[ωB97M-V//ωB97X-D3(BJ)] gaseous ZrH(NHMe)3, name: hydridotris(methylamido)zirconium: change in the cation's energy on relaxing from the neutral's geometry = -0.86 eV
[DD-r2SCAN] gallium(III) nitride, Co-on-Ga substitution (CoGa), most stable geometry for each charge state (remark: not checked against measurements): relaxation volume (charge 0) = 0.1 Å³, slope of the formation energy with tensile biaxial strain in the (001) plane (charge 0) = -4 meV/%, slope of the formation energy with tensile strain under uniaxial stress along [100] (charge 0, minimum over orientations) = -6 meV/%, slope of the formation energy with tensile strain under uniaxial stress along [100] (charge 0, maximum over orientations) = 7 meV/%
[ωB97M-V//ωB97X-D3(BJ)] gas-phase ZnCl⁺ production via e⁻ + Zn(GeH₃)Cl → ZnCl⁺ + GeH₃ + 2e⁻ (remark: not checked against measurements): thermochemical threshold energy at 0 K = 11.84 eV
[HSE06 on r2SCAN geometries] amorphous In-Ga-Zn oxide (In:Ga:Zn = 4:1:1), In atom (neighbours O at 2.11, 2.11, 2.12, 2.14 and 2.22 Å; nearest metal In at 3.25 Å; 2.69 Å from the defect) at interstitial H (charge 0; as H on metal; nearest metals Zn at 1.7 Å, In at 2.5 Å, In at 2.7 Å, Zn at 2.9 Å and In at 3.1 Å) (remark: a learned potential made the glass; the structure isn't a minimum in HSE06; this form is never the stable one in HSE06): net s spin on the atom (in its PAW sphere) = -0.003 electrons, net p spin on the atom (in its PAW sphere) = -0.003 electrons, net d spin on the atom (in its PAW sphere) = -0.001 electrons
[HSE06 on r2SCAN geometries] amorphous InGaZnO4 (cooled at 270 K/ps), O atom (bonded to 2 In and 1 Ga; 3.77 Å from the defect) at interstitial H (charge -1; as H on metal; nearest metals Zn at 1.6 Å, In at 1.8 Å, Ga at 2.5 Å, Zn at 3.0 Å and In at 3.2 Å) (remark: such values missed their lab check; a learned potential made the glass; usually not the lowest form at this charge): quadrupole coupling C_Q of ¹⁷O = 4.65 MHz
[rev-vdW-DF2] Ru(tmm) adsorbed on Ru(0001) precovered with 11.8 O per nm², 1.02 nm² cell, tmm: trimethylenemethane (remark: this method missed its lab check on clean surfaces; it binds differently on the clean surface): change in adsorption energy from the clean surface (positive if weaker) = 1.29 eV
[PBEsol on r2SCAN geometries] an extra Co atom in amorphous SiO2, charge -1, Fermi level at mid-gap, mean over cells' lowest sites (remark: not checked against measurements; a learned potential made the glass): solution energy (against bulk Co) = 5.53 eV, solution energy (against a free Co atom) = -0.29 eV
[BEEF-vdW on rescaled rev-vdW-DF2 geometries] outward diffusion of B at the Ni/Si-terminated NiSi(111) surface, axes b < a < c, 1.3 B atoms/nm², from its most stable site up to 2.15 Å deep to that on the surface (remark: not checked against measurements): overall barrier (without zero-point energy) = 0.03 eV